First-principles data

free-standing (110) slab of tetragonal (P42/nmc) ZrO2 with 6 cation layers, indexed with a = 3.6 Å, b = 3.6 Å, c = 5.2 Å, coverage of 1 HCl per 26 Å² on each surface | LDA on r²SCAN+rVV10 geometries (remark: not checked against measurements; the bare film is only metastable; it may have no barrier to the lower form; only metastable) | average adsorption energy E_ads per HCl molecule, referenced to the clean slab (negative if favourable): -2.298 eV
a free-standing (011) film of 12 cation layers cut from polar orthorhombic (Pca21) Hf0.5Zr0.5O2, polar axis c, Hf and Zr in alternate planes, with 3 H2O taken up on each face and 1 × (H⁺ taken off on the positive face and H⁺ added on the negative face) per 37 Å² cell | one-shot HSE06 on r²SCAN+rVV10 orbitals and geometries (remark: not checked against measurements; the bare film is only metastable) | total adsorption energy E_ads of H2O per cell, referenced to the clean film (negative = exothermic): -9.015 eV
free-standing (001) slab of tetragonal (P42/nmc) HfO2 with 6 cation layers, indexed with a = 3.6 Å, b = 3.6 Å, c = 5.2 Å, coverage of 4 H2O per 25 Å² on each surface | one-shot HSE06 on r²SCAN+rVV10 orbitals and geometries (remark: the same calculation in r2SCAN+rVV10 missed its lab check; the bare film is only metastable; it may have no barrier to the lower form; only metastable) | average adsorption energy E_ads per H2O molecule, referenced to the clean slab (negative if favourable): -0.708 eV